HSE06 hybrid DFT run on Mg5ZnSb4 (I212121, #24) finished: calculated direct gap E_g^dir = 1.50 eV
HSE06 hybrid DFT run on LiGa3SnP4 (R3m, #160) finished: calculated direct gap E_g^dir = 2.55 eV